Computed values

When Hf2Se10V2W [P-3m1] is calculated with rVV10, the formation energy per atom is -0.76 eV/atom.

When Au3PSSe3 [Cm] is calculated with HSE06 (remark: doubtful: it relaxed to a cell whose proportions differ from the given one's by over 8%), the formation energy per atom is -0.02 eV/atom.

We ran MS0 on V6TeSe [P-3] (remark: doubtful: it includes the strain energy of another functional's geometry) and found that its formation energy per atom is -0.26 eV/atom.

When Co4GePd4Si3 [Pm] is calculated with r2SCAN, the formation energy per atom is -0.31 eV/atom.

We ran r2SCAN+rVV10 on Co2Cu3 [R-3m] and found that its formation energy per atom is 0.05 eV/atom.

When AsBa2BiO6 [Fm-3m] is calculated with rMS-RPBEl, the formation energy per atom is -1.80 eV/atom.

When CoNiRu2Si4Sr4 [Aem2] is calculated with r2SCAN+rVV10, the formation energy per atom is -0.54 eV/atom.

We ran PBEsol on CaF6Mo [R-3m] and found that its formation energy per atom is -2.88 eV/atom.

When Ti2ZrSe2Te4 [P3m1] is calculated with HSE06 (remark: doubtful: it includes the strain energy of another functional's geometry), the formation energy per atom is -0.90 eV/atom.

When TiIr [Pm-3m] is calculated with RPA@PBEsol (remark: doubtful: it includes the strain energy of another functional's geometry), the formation energy per atom is -0.78 eV/atom.

When AlBP3Sb [Imm2] is calculated with MACE-MPA-0 (machine-learned potential) (remark: doubtful: it relaxed to a cell whose proportions differ from the given one's by over 8%), the formation energy per atom is 0.01 eV/atom.

When CdMnZn2 [I4/mmm] is calculated with MS-B86bl (remark: doubtful: it includes the strain energy of another functional's geometry), the formation energy per atom is 0.06 eV/atom.

We ran rev-vdW-DF2 on Ge3S2Te4 [P3m1] and found that its formation energy per atom is -0.02 eV/atom.

We ran PET-OMAD-S (machine-learned potential) on AgRe2 [Fmmm] and found that its formation energy per atom is 0.42 eV/atom.

We ran HSE06 on Li2MgS4Si [I-4] and found that its formation energy per atom is -1.27 eV/atom.

When Pb3CdS4 [Amm2] is calculated with vdW-DF3-opt1 (remark: doubtful: it includes the strain energy of another functional's geometry), the formation energy per atom is -0.59 eV/atom.